DFT results

OFR2 run on Re8W4TiTa [Amm2] (remark: doubtful: it includes the strain energy of another functional's geometry) finished: energy of mixing from TiW2Re4 and TaW2Re4 in the I4mm structure = -4.019 meV/atom